Task: estimate the HSE06 hybrid DFT result for a substitutional sulfur impurity at the arsenic site (SAs) (next to 4 In) in In₆GaP₄As₃ [Cm] (1/9 substitution).
Answer: substitution energy 0.34 eV

Q: What does r2SCAN meta-GGA give for a substitutional hafnium impurity at the tantalum site (Hf_Ta) in TaV₂Si₆ [C222] (1/4 substitution)?
A: The DOS near E_F (about ±0.4 eV) is 0.366 states/eV per atom.